## PbBi2S4 in Pnma
MS2 results
isotropic shear modulus: 19.7 GPa
effective isotropic Young modulus Y: 47.4 GPa
aggregate Poisson's ratio: 0.202
C11: 29.1 GPa
C12: 27.9 GPa
C13: -2.7 GPa